First-principles data

formula & space group & case & method & remark & formation energy [eV/atom] & lab value \\
\hline
ordered NaTa$_{0.5}$Nb$_{0.5}$O$_3$ & R$\bar{3}$, #148 & - & DFT-PBEsol & - & -2.64 & - \\
MgCd3Mn4O8 & P3m1 & - & DFT-PBEsol & not the ground state & -1.33 & - \\
WRuP2I2 & P-6m2 & - & DFT-PBE & doubtful: it includes the strain energy of another functional's geometry & 0.37 & - \\
Au2 Cu2 Sb1 Sn1 & I4mm, #107 & - & DFT-r2SCAN & doubtful: it includes the strain energy of another functional's geometry & -0.03 & - \\
rock-salt GeSe & - & - & PET-OMat-S (machine-learned potential) & - & -0.20 & GeSe (Pnma): formation enthalpy -50.3 kJ/mol (298.15 K, fluorine combustion calorimetry) \\
Pt1 Sn4 & Ccce, #68 & - & DFT-r2SCAN & - & -0.24 & - \\
TaNbO4 & P21/c & - & SevenNet-0 (machine-learned potential) & - & -2.56 & - \\
Al5 As7 B2 & R3m, #160 & - & SCAN & doubtful: it includes the strain energy of another functional's geometry & -0.27 & - \\
ordered Ga$_{0.75}$Al$_{0.25}$Sb & Cc, #9 & - & revPBE & doubtful: it includes the strain energy of another functional's geometry & -0.16 & - \\
Cr3Se4 & - & sheet & DFT (LDA) & - & -0.30 & - \\
Cd3Ga2O6 & R3m & - & DFT-PBE & - & -1.22 & - \\
Al1 Co2 Ir1 & P4/mmm, #123 & - & DFT-PBE & - & -0.21 & - \\